Simulation summary

Formula & Space group & System & Theory & Result \\
\hline
Cu₂CdSnTe₂Se₂ & C2, no. 5 & temperature: 300 & Boltzmann equation in r²SCAN & r2SCAN average phonon linewidth-to-frequency ratio at 300 K 2.8 %; relative coherence contribution to the lattice thermal conductivity at 300 K (r2SCAN) 2.10 % \\
Mg₅CdO₆ & P3̄m1, no. 164 & temperature: 300 & Boltzmann equation in r²SCAN & r2SCAN average phonon linewidth-to-frequency ratio at 300 K 1.2 %; ratio of coherence conductivity κc to total lattice thermal conductivity κL at 300 K (BTE with the r2SCAN functional) 8.19 % \\
FeIrBr6 & P-31c & - & Boltzmann equation in r²SCAN+rVV10 & r2SCAN average phonon linewidth-to-frequency ratio at 300 K 1.6 % \\
MnIrO4 & I41md & - & Boltzmann equation in r²SCAN & r2SCAN average phonon linewidth-to-frequency ratio at 300 K 0.5 % \\